crystal & space group & case & theory & result & experimental value \\
\hline
TiO2-II & Pbcn & - & PBEsol & Θ$_D$ (elastic) 692.8 K & TiO2 (tetragonal): Debye temperature = 760 K (single crystal) \\
In$_6$Se$_5$S & - & 2D slab, in-plane ε$_{xx}$ = ε$_{yy}$ = +1% & r2SCAN & average nearest-neighbor distance ⟨d$_{NN}$⟩ 2.631 Å; thickness excluding van der Waals radii 5.336 Å; distance from sulfur to the closest atom in its first coordination shell 2.547 Å; d$_{max}$ from S to its first coordination shell 2.561 Å & - \\
hexagonal close-packed yttrium & - & - & PBE & minimum optical phonon frequency ω$_{min}$ at the Γ point (imaginary modes negative) 83.85 cm^-1 & - \\
cubic Pb$_2$Ni$_2$OF$_6$ & No. 227 & - & PBE+U & volume 14.7 Å^3/atom & - \\